{"formula": "Th₂ScC₂As", "sg": "P6₃/mmc", "xc": "DFT-r2SCAN", "magnetic moment per atom [μ_B/atom]": 0.0}
{"formula": "Li2MgBr4", "sg": "Fmmm", "xc": "r2SCAN+rVV10", "calculated E_g [eV]": 4.6}
{"formula": "La4310 (La₄Ni₃O₁₀)", "sg": "Cmce", "xc": "DFT-r2SCAN", "E_f [eV/atom]": -2.7}
{"formula": "NaCaC₃", "sg": "I2₁3", "xc": "DFT-r2SCAN", "E_f [eV/atom]": 0.0}
{"formula": "DyHf₁₅C₁₆", "sg": "Im-3m", "xc": "DFT-r2SCAN", "density [g/cm3]": 12.41, "E_hull (compound itself excluded from the hull) [meV/atom]": 27, "density of states at the Fermi energy [per eV per atom]": 0.13}
{"formula": "Ba₆V₃SbO₁₆", "sg": "R3m", "xc": "DFT-r2SCAN", "magnetic moment per atom [μ_B/atom]": 0.0}
{"formula": "Mg₄HfSn₄GeF₃₀", "sg": "P1", "xc": "DFT-HSE06", "calculated smallest direct gap [eV]": 4.86, "calculated band-gap energy (incl. SOC) [eV]": 4.78}
{"formula": "Sr₂AgReO₆", "sg": "P2₁/c", "xc": "DFT-r2SCAN", "modulus of rigidity (G) [GPa]": 30, "Young's modulus [GPa]": 81}
{"formula": "chromium dioxide (CrO₂)", "sg": "Pbca", "observed": "CrO2 (P42/mnm): cohesive energy = 5.16 eV per atom; CrO2 (rutile, P42/mnm): density = 4.89 g/cm³ (X-ray density)", "xc": "DFT-r2SCAN", "density [g/cm3]": 4.74, "E_hull (compound itself excluded from the hull) [meV/atom]": 62, "cohesive energy [eV/atom]": 5.18}
{"formula": "CuTcO₄", "sg": "P3₁21", "xc": "r2SCAN+U+rVV10", "magnetic moment per atom [μ_B/atom]": 0.0}
{"formula": "AgScSnSe₄", "sg": "Imma", "case": "(211) facet", "xc": "DFT-r2SCAN", "surface formation energy [J m-2]": 0.4}
{"formula": "CsNaMnAs₂O₆", "sg": "P2₁/c", "xc": "r2SCAN+U", "volume per atom [Å^3/atom]": 19}